Computed values

1. intragranular diffusion of Al in bulk Cu: r2SCAN (remark: this method missed its lab check) overall diffusion activation energy (migration plus any defect formation) 1.88 eV
2. O diffusion along the Σ11 (113)[1-10] symmetric tilt grain boundary in fcc Rh: r2SCAN (remark: this method missed its lab check) Q along [1-10] (formation + migration) 0.75 eV, Q along [33-2] (formation + migration) 1.48 eV, activation energy difference relative to bulk diffusion, along the easiest direction -0.77 eV, lowest grain-boundary diffusion activation energy relative to bulk, including the segregation energy -1.41 eV